formula & symmetry & system & method & result \\
\hline
potassium hafnium niobium oxide (K2HfNbO6) & Fm-3m & Cs on the K site, 1-in-8 replacement & r2SCAN & density of electronic states g(E) within roughly 0.4 eV on either side of the Fermi level 0.522 states/eV per atom \\
tungsten cobalt germanide (WCoGe) & P31m & - & PBEsol & density of electronic states g(E) within roughly 0.4 eV on either side of the Fermi level 1.029 states/eV per atom; near-EF spin polarization -10.28 %; largest local magnetic moment (spin contribution) 0.552 μ_B \\
HfTi3Al2 intermetallic & P-3m1 & - & PBEsol & density of electronic states g(E) within roughly 0.4 eV on either side of the Fermi level 0.992 states/eV per atom; isotropic shear modulus μ (Hill approximation) 70.01 GPa; isotropic Young's modulus in the Voigt–Reuss–Hill (VRH) scheme 175.9 GPa; single-crystal elastic constant C11 221.4 GPa; single-crystal elastic constant C12 98.26 GPa; single-crystal elastic constant C13 57.61 GPa \\
scandium aluminum oxide (Sc3AlO) & Pmmm & - & BEEF-vdW & density of electronic states g(E) within roughly 0.4 eV on either side of the Fermi level 0.629 states/eV per atom \\
W & Pm-3n & La at a substitutional site (12-fold site), 12.5% La doping & PBEsol & density of electronic states g(E) within roughly 0.4 eV on either side of the Fermi level 0.954 states/eV per atom \\
D022 Al3Nb & I4/mmm & Be on the Al site (site 2 of 2), 1-in-27 replacement & PBEsol & density of electronic states g(E) within roughly 0.4 eV on either side of the Fermi level 0.217 states/eV per atom \\
RhCu8 & I4/mmm & - & r2SCAN+SOC & density of electronic states g(E) within roughly 0.4 eV on either side of the Fermi level 0.439 states/eV per atom \\
Zr5Pb3Sb & P63/mcm & neutral Pb-on-Zr antisite (8-fold site), 36-atom cell & HISS & density of electronic states g(E) within roughly 0.4 eV on either side of the Fermi level 0.421 states/eV per atom \\
Hf4InGa intermetallic & P4/mcc & neutral vacant Hf site, 24-atom simulation cell & HSE06 & density of electronic states g(E) within roughly 0.4 eV on either side of the Fermi level 0.645 states/eV per atom \\
SrHf2N3 & Immm & neutral N vacancy (4-fold site), 30-atom cell & r2SCAN+SOC & density of electronic states g(E) within roughly 0.4 eV on either side of the Fermi level 0.294 states/eV per atom \\
Co4Pd5Ni4 intermetallic & I4/m & - & optPBE-vdW & density of electronic states g(E) within roughly 0.4 eV on either side of the Fermi level 1.201 states/eV per atom; near-EF spin polarization -66.42 %; largest local magnetic moment (spin contribution) 1.839 μ_B \\
luzonite AsCu3S4 & - & Br on the S site, 1-in-16 replacement & r2SCAN+SOC & density of electronic states g(E) within roughly 0.4 eV on either side of the Fermi level 0.338 states/eV per atom \\
Ti4CoCu3 intermetallic & I4mm & - & r2SCAN+rVV10 & density of electronic states g(E) within roughly 0.4 eV on either side of the Fermi level 0.884 states/eV per atom \\
Hf5Ta2C7 & P-1 & neutral C vacancy (next to 3 Hf and 3 Ta), 28-atom cell & rev-vdW-DF2 & density of electronic states g(E) within roughly 0.4 eV on either side of the Fermi level 0.219 states/eV per atom \\
Nb2Pt9Au intermetallic & P4/mmm & Ti on the Nb site, 1-in-8 replacement & PBEsol & density of electronic states g(E) within roughly 0.4 eV on either side of the Fermi level 0.532 states/eV per atom \\
A15 Ti3Ir & Pm-3n & Zn substituting for Ti, 16.7% Zn & HSE12 & density of electronic states g(E) within roughly 0.4 eV on either side of the Fermi level 0.631 states/eV per atom \\
yttrium tungsten oxide (Y3WO7) & C2221 & - & HSE06 & density of electronic states g(E) within roughly 0.4 eV on either side of the Fermi level 0.167 states/eV per atom \\
CoNiCuAl3 & P4mm & Fe substituting for Ni, 1 in 4 & HSE12 & density of electronic states g(E) within roughly 0.4 eV on either side of the Fermi level 0.212 states/eV per atom; near-EF spin polarization -17.33 %; M_tot per cell 6.584 μ_B; largest local magnetic moment (spin contribution) 1.901 μ_B \\
1T-NbS2 & - & - & LDA & density of electronic states g(E) within roughly 0.4 eV on either side of the Fermi level 0.534 states/eV per atom \\
NaIn3 & Pm-3m & neutral In vacancy, 32-atom cell & PBEsol & density of electronic states g(E) within roughly 0.4 eV on either side of the Fermi level 0.403 states/eV per atom \\
Ru3PtAl4 intermetallic & Pmmm & Ga on the Al site (next to 6 Al, 2 Pt and 6 Ru), 1-in-16 replacement & HSE06 & density of electronic states g(E) within roughly 0.4 eV on either side of the Fermi level 0.280 states/eV per atom \\
GaIn3P2Sb2 & Pm & Cd on the In site (site 1 of 3), 1-in-12 replacement & LDA & density of electronic states g(E) within roughly 0.4 eV on either side of the Fermi level 0.146 states/eV per atom \\
indium bismuth sulfide (In2BiS4) & Imma & - & PBEsol & density of electronic states g(E) within roughly 0.4 eV on either side of the Fermi level 0.257 states/eV per atom \\
niobium nickel silicide (NbNi9Si2) & P4/mmm & - & N12 & density of electronic states g(E) within roughly 0.4 eV on either side of the Fermi level 0.519 states/eV per atom \\
strontium palladium manganese germanide (SrPdMnGe2) & I-4m2 & neutral Mn antisite on the Pd site, 25-atom simulation cell & LDA & density of electronic states g(E) within roughly 0.4 eV on either side of the Fermi level 0.723 states/eV per atom; largest local magnetic moment (spin contribution) 3.060 μ_B \\
Ca6Zn5Ga & Cmmm & neutral Zn vacancy (site 1 of 3), 36-atom cell & r2SCAN & density of electronic states g(E) within roughly 0.4 eV on either side of the Fermi level 0.596 states/eV per atom \\
CMgSbSc2 & P2/m & Si on the C site, 1-in-6 replacement & OFR2 & density of electronic states g(E) within roughly 0.4 eV on either side of the Fermi level 0.514 states/eV per atom \\
CSc3Si & Pm-3m & In on the Si site, 1-in-7 replacement & HSE06 & density of electronic states g(E) within roughly 0.4 eV on either side of the Fermi level 0.354 states/eV per atom \\
hafnium tantalum carbide (HfTa3C4) & Cmmm & neutral vacant Ta site (site 1 of 2), 32-atom simulation cell & PBEsol & density of electronic states g(E) within roughly 0.4 eV on either side of the Fermi level 0.240 states/eV per atom \\
LaAg6Al2 intermetallic & P4/mmm & neutral vacant Ag site (14-fold site), 36-atom simulation cell & r2SCAN & density of electronic states g(E) within roughly 0.4 eV on either side of the Fermi level 0.426 states/eV per atom \\
strontium tantalum oxide (Sr3Ta4O12) & Im-3 & neutral B interstitial, 38-atom simulation cell & PBEsol & density of electronic states g(E) within roughly 0.4 eV on either side of the Fermi level 0.151 states/eV per atom \\
zirconium rhodium antimonide (ZrRh8Sb2) & Immm & - & r2SCAN & density of electronic states g(E) within roughly 0.4 eV on either side of the Fermi level 0.748 states/eV per atom \\